| compound | space group | system | method | remark | electron affinity [eV] |
|---|---|---|---|---|---|
| ordered Zr0.75Ti0.25S2 | R-3m | isolated sheet, 2-layer | MS-PBEl | - | 5.44 |
| CsYbI3 | Pnma | (001) surface, 12.5 Å film | HSEsol | 4f levels left out | 2.32 |
| MgHg2SSe2 | Cmc21 | (110) surface, 12.6 Å film | mTASK | - | 3.64 |
| TaGaOCl4 | C2 | sheet, 1 layer | HISS+SOC | - | 4.71 |